First-principles data

We ran r2SCAN+rVV10 on Ba4AgHgSnSb (P4/mmm) and found that its magnetic moment per atom is 0.0 Bohr magnetons per atom.
When Mg3ZnInAsSe4 (No. 160) is calculated with r2SCAN, the magnetic moment per atom is 0.0 Bohr magnetons per atom.
We ran r2SCAN on Na3TeF (Pm-3m) and found that its magnetic moment per atom is 0.0 Bohr magnetons per atom.
We ran r2SCAN on RaNiO3 (No. 99) and found that its magnetic moment per atom is 0.4 Bohr magnetons per atom.
When (BF3)(CF4)2(ClO2F) (No. 1) is calculated with r2SCAN+rVV10, the magnetic moment per atom is 0.0 Bohr magnetons per atom.
When Si3As (No. 12) is calculated with r2SCAN0, the magnetic moment per atom is 0.0 Bohr magnetons per atom.
We ran r2SCAN+rVV10 on cesium trichlorogermanate (No. 36) and found that its magnetic moment per atom is 0.0 Bohr magnetons per atom.
We ran r2SCAN on Ba4Y3AgAl4O15 (No. 186) and found that its magnetic moment per atom is 0.0 Bohr magnetons per atom.